Computed values

1. rhombohedral Co3Ni2 (R-3m, #166), double counting: fixed, kelvin: 600: r2SCAN+DMFT at 600 K with a fixed double counting DMFT magnetic-ion character of the band-edge states (lesser of the two edge values, 0 if there is no gap or a broad band defines it) 0.00 %
2. cubic Cd12Zn3GeSe16 (I-43m, #217): r2SCAN+rVV10 cell volume per atom 27.3 Å^3/atom
3. tetragonal Sc2SiTe(100) surface (I41/amd, #141): r2SCAN+rVV10 γ_surf 0.71 J/m2
4. YAg2Al3 (P6/mmm), neutral Al vacancy: r2SCAN meta-GGA M_tot(with vacancy) − M_tot(pristine) 0.00 μ_B
5. monoclinic BaSiO3 (P21/c, #14): HSE06 hybrid DFT calculated minimum direct energy gap 6.57 eV
6. orthorhombic Bi2GeO5(310) surface (Cmc21, #36): band alignment in G0W0 (on r2SCAN's bands) G0W0 ionization potential 7.75 eV, electron affinity χ of the lowest-energy surface from G_0W_0 3.60 eV
7. trigonal Ti10GeSb6 (P-31m, #162): r2SCAN meta-GGA mean formation energy of a set of vacancies 1.15 eV
8. cubic ordered Cd0.75Zn0.25S (P-43m, #215): the study of doping limits (r2SCAN, against HSE06's band edges) n-type Fermi-level pinning position below the conduction band edge -0.71 eV, p-type Fermi-level pinning energy above the valence-band maximum 0.04 eV, larger of the doping-limit offsets E_C − E_lim(n) and E_lim(p) − E_V 0.04 eV